DFT results

r2SCAN run on Pt7In (Fm-3m) finished: volume = 15.7 Å³/atom
r2SCAN+rVV10 run on Sn4Pd2Pr (Pnma) finished: volume = 22.7 Å³/atom
HSE06 run on SnIn2ZnO6 (Ibca) finished: volume = 12.3 Å³/atom
r2SCAN run on Sn3PbO8 (Immm) finished: volume = 12.6 Å³/atom